First-principles data

W(NtBu)2(NMe2)2 adsorbed on bare W(110), associative (non-dissociative) adsorption at 0.67 nm⁻²
functional: r2SCAN+rVV10
remark: partly dissociated, with a bond stretched by over 18%; at best metastable, as a reacted form is lower in r2SCAN+rVV10
shortest bond length between adsorbate W and surface W: 2.65 angstrom
shortest bond length between an N atom of the adsorbate and an W atom of the surface: 1.97 angstrom
largest adsorption-induced change in W-N bond length: 0.501 angstrom
largest adsorption-induced change in C-N bond length: 0.049 angstrom
largest adsorption-induced change in C-H bond length: 0.020 angstrom